First-principles data

* amorphous indium gallium oxide with an atomic In:Ga ratio of 2:1, O atom (bonded to 2 In and 1 Ga at 1.90 to 2.17 Å), non-defective cell, melt-quench realization 2: r2SCAN meta-GGA (remark: such values missed their lab check; a learned potential made the glass) ¹⁷O NMR quadrupolar coupling parameter C_Q 2.22 MHz, electric-field-gradient (EFG) asymmetry η 0.69
* yttrium-doped wurtzite AlN (8.33% of cation sites), (0001) film, +3% epitaxial strain, one Al44Y4N48 SQS supercell: r²SCAN+rVV10 (remark: not checked against measurements) static k value perpendicular to the c-axis at fixed strain 9.06, c-axis static dielectric constant, strain-clamped 11.05
* a-InGaZnO4, In atom (bonded to 6 O; 3.74 Å from the defect) at an O vacancy (charge +2; the missing O was bonded to 1 In, 1 Ga and 2 Zn; nearest metals Zn at 2.2 Å, Zn at 2.4 Å, In at 2.4 Å, Ga at 3.0 Å and In at 3.6 Å): LAK on r²SCAN geometries (remark: such values missed their lab check, which had only other elements; a learned potential made the glass; includes a lasting rearrangement of the glass; the sign means little, as η is near 1) C_Q(¹¹⁵In) 155 MHz
* Cu (space group Fm-3m), Re_Cu at the (111) extrinsic stacking fault: r2SCAN meta-GGA (remark: this method missed its lab check) change in fault energy per 1% of sites, estimated for a dilute random solid solution 5.0 mJ/m²
* NH2⁺ formation by elimination of neutral GaCl2 from gas-phase GaCl2(NH2)⁺: ωB97M-V//ωB97X-D3(BJ) (remark: not checked against measurements) 0 K dissociation energy 4.96 eV
* monoclinic HfO2 (space group P21/c), fluorine–hydrogen defect pair (F_O–H_i), oxygen site having 3 hafnium neighbours, mean distance 2.08 Å, excess of spin-up over spin-down worth 0 μB at charge 0 and 1 μB at charge -1: HISS (remark: one charge is never the lowest (negative U); from an extrapolated curve; such values missed their lab check) lattice relaxation energy in charge state -1, starting from the relaxed structure of charge state 0 0.91 eV, HR factor, q = -1, starting at the q = 0 geometry 24
* the reaction CHNH2* → CHNH* + H* on Al-terminated γ-TiAl(110): harmonic transition-state theory on optB88-vdW//rev-vdW-DF2 (remark: the same calculation in rev-vdW-DF2 missed its lab check on barriers) log10 of the forward rate coefficient in s⁻¹ at 200 °C 4.8, log10 of the forward rate coefficient in s⁻¹ at 300 °C 6.2, log10 of the forward rate coefficient in s⁻¹ at 400 °C 7.2, log10 of the reverse rate constant in s⁻¹ at 300 °C, per site at unit coverages -1.0
* amorphous indium gallium zinc oxide with an atomic ratio of In:Ga:Zn = 1:3:6, nearest metal to an H on metal at an O vacancy holding one H (charge -1; with two electrons trapped on metals): HSE06 ΔSCF on r²SCAN geometries (remark: not checked against measurements; a learned potential made the glass; some sites may ionize in a larger cell; most sites are probably less stable than at charge +1) 1σ spread of the Ga 2p core-level binding-energy shift over 6 sites where that atom is Ga 0.29 eV
* gas-phase reaction SbH2 → SbH + H: PBE0-D3(BJ) bond dissociation enthalpy (BDE) at 298 K 254.0 kJ mol⁻¹, reaction entropy change at 298 K, 1 bar 92 J/(mol K)
* splitting of the silicon model compound Si(SiH3)(OH)2-SiH3 at the Si-Si bond by NH3 in water, extra explicit waters: 3, etchant: 1 M, mechanism: associative: DLPNO-CCSD(T)/CBS//B3LYP-D4 plus ωB97M-V/SMD solvation (remark: this method missed its lab check) Gibbs free energy of the product complex relative to the separated reactants at 25 °C -55.0 kJ mol⁻¹
* β-Si3N4(0001) with 6.0 NH2 and 6.0 NH per nm², C atom (in C6H18HfN3; bonded to 2 H, N and C; one of 2 alike) of the adsorbed product of the step N-Hf(NEtMe)3* + NH3 → N-Hf(NH2)(NEtMe)2* + HNEtMe (earlier: Hf(NEtMe)4 binds at N-H and loses NEtMe as HNEtMe), coverage 0.67 per nm²: r²SCAN+rVV10 (remark: the product may have lower forms) shortest C–H bond 1.09 Å, longest C-H bond distance 1.10 Å, r(C-N) 1.45 Å, d(C–C) 1.53 Å, vertical distance above the highest heavy atom of the adsorbate-free surface 2.8 Å
* an isolated pair of neutral Ar and Te atoms, lowest electronic state found, spin-unrestricted: scalar-relativistic r²SCAN net number of unpaired spins at a separation of 0.25 Å 2, net number of unpaired spins at a separation of 0.3 Å 2, net number of unpaired spins at a separation of 0.35 Å 2, net number of unpaired spins at a separation of 0.4 Å 2, net number of unpaired spins at a separation of 0.45 Å 2, net number of unpaired spins at a separation of 0.5 Å 2